DFT results

## MgZnSSe [P4/mmm]
HSE06 results
E$_{f}$: -1.0 eV atom⁻¹

## Y2MoNbSi2 [P-4m2]
PET-OMat-S (machine-learned potential) results
lowest optical phonon frequency at Γ (imaginary shown as negative): 125.4 cm^-1